* Hf5ZrC6 (space group P-3m1, trigonal), neutral carbon vacancy (V_C) (site 1 of 3), simulation box of 36 atoms: rMS-RPBEl average DOS within approximately ±0.4 eV of the Fermi level 0.146 states/eV per atom
* Au3Al2 (space group Pnma, orthorhombic), indium atom occupying a gold lattice site (In_Au) (next to 6 Al and 4 Au), 1 out of 24: BEEF-vdW average DOS within approximately ±0.4 eV of the Fermi level 0.242 states/eV per atom
* W2B3 (space group Imm2), (100) surface, 7.6 Å film: r2SCAN average DOS within approximately ±0.2 eV of the Fermi level 0.309 states/eV per atom
* In5P2As3(1 0 0) surface (space group C2, monoclinic), 4.7-Å-thick slab: r2SCAN surface formation energy 0.99 J m⁻²
* TiAg3 (space group Fm-3m, cubic): MACE-MPA-0 (machine-learned potential) mean atomic volume 17.8 A^3/atom
* selenium (space group P2_12_12_1, orthorhombic), neutral lithium in an interstitial position (Li_i), simulation box of 32 atoms: vdW-DF-cx M_tot per cell 0.999 μB, maximum spin magnetic moment on a single atom 0.212 μB
* Sc4Cu2ZnAl (space group R-3m), (11-20) surface, 4.6 Å film: r2SCAN nearest-neighbor distance averaged over all atoms 2.637 Å, separation of the film's two opposite outermost atomic planes 2.452 Å, shortest nearest-neighbor distance 2.570 Å
* Ra2YOsO6 (space group I4/mmm), neutral Y-on-Ra antisite, 40-atom cell: HSE06 (remark: not the ground state) calculated largest gap near E_F 1.572 eV, calculated energy gap between occupied and unoccupied states 0.000 eV, M_tot per cell 11 μB, maximum spin magnetic moment on a single atom 2.040 μB
* Li7TaO6 (space group R3, rhombohedral), tin atom occupying a lithium lattice site (Sn_Li) (site 1 of 3), 1 out of 14: optB88-vdW M_tot per cell 1 μB, maximum spin magnetic moment on a single atom 0.296 μB
* TaWN (space group P3m1), (11-20) surface, 7.6 Å film: TM E_vac − E_F 3.98 eV
* TiV4W (space group F-43m, cubic), chromium atom occupying a tungsten lattice site (Cr_W), 1 out of 4: BLYP (remark: doubtful: it includes the strain energy of another functional's geometry) substitution energy 0.99 eV
* cesium tribromide(0 1 0) surface (space group Pnma, orthorhombic), 13.1-Å-thick slab: LDA (remark: doubtful: it includes the strain energy of another functional's geometry) surface formation energy 0.11 J m⁻²
* Rb4Au2O (space group C2/m, monoclinic): SevenNet-l3i5 (machine-learned potential) (remark: without LO-TO splitting) highest optical phonon frequency at Γ 237 cm^-1
* PtIn5(1 0 0) surface (space group I4/mcm, tetragonal), 10.5-Å-thick slab: r2SCAN E_vac − E_F 4.09 eV
* NaCaP (space group F-43m, cubic): HSE06 calculated lowest direct band-gap energy E_dir 2.771 eV
* MgRh2Ni (space group I-4m2, tetragonal): PBEsol average DOS within approximately ±0.2 eV of the Fermi level 1.110 states/eV per atom, average Fermi velocity 1.997 10⁵ m/s, isotropic shear modulus μ (Hill approximation) 80.76 GPa, Young's modulus (Voigt–Reuss–Hill average) 211.7 GPa, c11 244.2 GPa, c12 159.0 GPa